Calculated properties

O$_2$ adsorbate on Ir(211) with an existing adlayer of 1.6 C5H4Me per nm², periodic surface cell of 1.82 square nanometres by rev-vdW-DF2 (remark: an adsorbed state may be short-lived) -> shortest O-Ir distance (adsorbate O, surface Ir) 1.92 Å, O–O bond length in the adsorbate 1.49 Å